Simulation summary

compound	space group	functional	result
Sr-La-Ni-Sn compound SrLaNi₂Sn₄	Amm2	r²SCAN	elastic constant (C11) 136 GPa; elastic constant (C12) 33.0 GPa; elastic constant (C13) 64.1 GPa; elastic constant (C22) 109 GPa; elastic constant (C23) 52.7 GPa; elastic constant (C33) 116 GPa
Cu-Ag compound Cu₇Ag	C2/m	r²SCAN	elastic constant (C46) -0.5 GPa
Ta-Nb-Mo compound Ta₄NbMo	C2/m	r²SCAN	elastic constant (C46) -4.3 GPa
PdPt9Zn2	P4/mmm	r²SCAN	elastic constant (C11) 307 GPa; elastic constant (C12) 208 GPa; elastic constant (C13) 206 GPa; elastic constant (C33) 316 GPa; elastic constant (C44) 94.9 GPa; elastic constant (C66) 97.6 GPa
HfAlGe	Cmcm	r²SCAN	elastic constant (C11) 205 GPa; elastic constant (C12) 64.8 GPa; elastic constant (C13) 130 GPa; elastic constant (C22) 146 GPa; elastic constant (C23) 63.9 GPa; elastic constant (C33) 208 GPa
ordered Ta₀.₂₅Nb₀.₇₅C	Cmmm	r²SCAN	elastic constant (C44) 185 GPa; elastic constant (C55) 282 GPa; elastic constant (C66) 185 GPa
BaAu2Ge2	P4/nmm	r²SCAN	elastic constant (C11) 115 GPa; elastic constant (C12) 44.3 GPa; elastic constant (C13) 60.4 GPa; elastic constant (C33) 110 GPa; elastic constant (C44) 37.4 GPa; elastic constant (C66) 25.4 GPa
Gd₂WO₆ (gadolinium tungsten oxide)	P2₁2₁2₁	r²SCAN	elastic constant (C11) 233 GPa; elastic constant (C12) 102 GPa; elastic constant (C13) 108 GPa; elastic constant (C22) 227 GPa; elastic constant (C23) 92.9 GPa; elastic constant (C33) 213 GPa
La-Sn compound La₂Sn₅	Cmmm	r²SCAN	elastic constant (C44) 36.8 GPa; elastic constant (C55) 47.1 GPa; elastic constant (C66) 38.1 GPa
SrSb₂ (strontium antimonide)	P2₁/m	r2SCAN+rVV10	elastic constant (C11) 65.8 GPa; elastic constant (C12) 29.4 GPa; elastic constant (C13) 19.1 GPa; elastic constant (C22) 82.8 GPa; elastic constant (C23) 27.6 GPa; elastic constant (C33) 49.3 GPa
B₄CeClH₂O₈	Cc	r2SCAN+U	elastic constant (C44) 26.9 GPa; elastic constant (C55) 25.1 GPa; elastic constant (C66) 76.9 GPa; elastic constant (C15) 4.2 GPa; elastic constant (C25) 0.5 GPa; elastic constant (C35) -2.6 GPa
La₂ScRh₄Ge₃ (lanthanum scandium rhodium germanide)	P-4m2	r²SCAN	elastic constant (C11) 184 GPa; elastic constant (C12) 105 GPa; elastic constant (C13) 104 GPa; elastic constant (C33) 176 GPa; elastic constant (C44) 37.3 GPa; elastic constant (C66) 60.3 GPa
Pr-Mg-Ni compound PrMgNi₄	F-43m	r²SCAN	elastic constant (C11) 181 GPa; elastic constant (C12) 94.3 GPa; elastic constant (C44) 59.5 GPa
Na₆Hf₂O₇ (sodium hafnium oxide)	P-1	r²SCAN	elastic constant (C24) 3.5 GPa; elastic constant (C25) -4.2 GPa; elastic constant (C26) -3.1 GPa; elastic constant (C34) 9.1 GPa; elastic constant (C35) -3.7 GPa; elastic constant (C36) -0.1 GPa
C₁₅H₁₂N₆OPbS₂	P-1	r2SCAN+rVV10	elastic constant (C45) -0.3 GPa; elastic constant (C46) 3.9 GPa; elastic constant (C56) -0.3 GPa
Fe₃Na₂O₁₂P₃	C2/c	r2SCAN+U	elastic constant (C44) 52.7 GPa; elastic constant (C55) 64.9 GPa; elastic constant (C66) 10.3 GPa; elastic constant (C15) 17.6 GPa; elastic constant (C25) 8.2 GPa; elastic constant (C35) -4.8 GPa